Sc₃Sn₃Si₂ (space group P-62m, #189) was studied in HSE (remark: doubtful: it includes the strain energy of another functional's geometry), where its energy of formation equals -0.46 eV/atom.
Within PET-OMAD-S (machine-learned potential), Nb₄InB₂P (space group P-6m2, #187) is found to have an energy of formation of -0.64 eV/atom.